Computed values

Formula, Symmetry, Case, Method, Remark, Result
LiAl2NbO6, R3, -, TASK, -, computed direct band gap 4.600 eV
ordered LiSn0.5Ge0.5Br3, R3, -, r2SCAN, doubtful: this method may have relaxed the cell to another structure than the given one, one-third of the trace of the high-frequency dielectric tensor 3.835
HfSSe, P3m1, 0.5 GPa, HSE06+D3(BJ), without LO-TO splitting, highest optical phonon frequency at Γ 340 1/cm
CuAlSn, F-43m, -, PBEsol, -, bulk modulus 86 GPa
Rh3Ag2Sb, P-3m1, biaxially strained by +2.4% in the (0001) plane, HSE06, -, DOS within ~0.2 eV of EF 0.612 states/eV per atom; energy difference ΔE with respect to the unstrained lattice 17.52 meV atom⁻¹; direction-averaged in-plane stress σip (positive for tension) 7.121 GPa
Mo2Al, Fmmm, -, RPA@r2SCAN, -, ΔEf -0.1 eV/atom
LuCuSn, P63/mmc, -, PBEsol+D3(BJ), -, DOS within ~0.2 eV of EF 0.349 states/eV per atom
Ti5Te, C2/m, -, HSE06, -, DOS within ~0.2 eV of EF 0.469 states/eV per atom